| crystal | symmetry | case | theory | remark | result | experimental value |
|---|---|---|---|---|---|---|
| chalcopyrite CuAlSe2 | I-42d | Ni substituting for Cu, 10% Ni | GW (G0W0 from r2SCAN) | - | calculated largest gap near E_F 1.075 eV; calculated E_gap (HOMO-LUMO) 1.075 eV | undoped CuAlSe2 (chalcopyrite, I-42d): band gap = 2.7 eV (298 K) |
| CsLiMnTe2 (cesium lithium manganese telluride) | I-4m2 | Ga substituting for Mn (Ga_Mn), 1 out of 5 | sX-LDA | not the ground state | calculated largest gap near E_F 1.185 eV; calculated E_gap (HOMO-LUMO) 0.345 eV; total magnetization of the cell 19 μ_B; largest single-site spin moment (m_max) 4.692 μ_B | - |
| Bi3InTe6 (bismuth indium telluride) | Cmc2_1 | neutral H at an interstitial site (H_i), 40-atom host supercell | LDA | - | calculated largest gap near E_F 0.396 eV; calculated E_gap (HOMO-LUMO) 0.000 eV | - |
| Pb3SSe2 | C2/c | - | HSE06 | - | calculated largest gap near E_F 0.804 eV; calculated E_gap (HOMO-LUMO) 0.804 eV | - |